crystal; symmetry; functional; valence-band separation E_v1 − E_v2 [eV]
YCuMgSe₃; Cmcm, #63; r2SCAN meta-GGA; 0.07